DFT results

Q: What does optB86b-vdW give for Ti3Si (Fm-3m)?
A: The net magnetic moment μ is 0.35 μB/atom.

Task: estimate the LDA result for MoCu (Pmma) (using the MoIr cell parameters).
Answer: electronic density of states near the Fermi level (within about 0.2 eV) 0.750 states/eV per atom and mean carrier speed at the Fermi energy 3.884 10⁵ m/s